Calculated properties

Calculations on YVS4 (P-1) (at 1 GPa) with r²SCAN+D3(BJ) yield a cell volume per atom of 23 Å^3/atom. With optPBE-vdW, we obtain for AgCd2GaTe4 (I-42m, tetragonal) (remark: doubtful: the gap is so narrow that the bands may be inverted) a directional harmonic mean hole mass ⟨1/mh*⟩⁻¹ of 0.091 m_e. With r2SCAN, we obtain for TaV3 (Fm-3m, cubic) a density of states N(E) averaged over approximately EF ± 0.2 eV of 1.679 states/eV per atom, a mean Fermi speed of 3.884 10⁵ m/s, an intraband plasma frequency ωp (isotropic average) of 7.600 eV and a direction-averaged resistivity scaling figure of merit (ρ0λ) of 3.922 10⁻¹⁶ Ω m². Calculations on CuNi2InSb (P3m1) with r²SCAN+rVV10 yield a density of states N(E) averaged over approximately EF ± 0.2 eV of 0.340 states/eV per atom.